Computed values

Formula, Symmetry, Case, Method, Ionization energy [eV]
ZnTiAs2S8, C2, "free-standing 2D crystal, layer count 1", rev-vdW-DF2, 6.1